Simulation summary

* gaseous Ru(acac)⁻, quintet, anion of: (acetylacetonato)ruthenium: B2GP-PLYP-D3(BJ)//ωB97X-D3(BJ) (remark: the triplet is spin-contaminated, so the true gap may differ much) electronic energy of the triplet relative to the quintet 0.35 eV
* gaseous OsI⁻, quintet, anion of: osmium monoiodide: ωB97M-V//ωB97X-D3(BJ) (remark: the triplet is spin-contaminated, so the true gap may differ much) electronic energy of the triplet relative to the quintet 0.52 eV
* gaseous CoCl2(OH2)⁺, quintet, cation of: aquadichlorocobalt: B2GP-PLYP-D3(BJ)//ωB97X-D3(BJ) (remark: the triplet is spin-contaminated, so the true gap may differ much) electronic energy of the triplet relative to the quintet 0.56 eV
* gaseous FeOBr2, name: dibromooxoiron: PBE0-D3(BJ)//ωB97X-D3(BJ) electronic energy of the triplet relative to the quintet 0.26 eV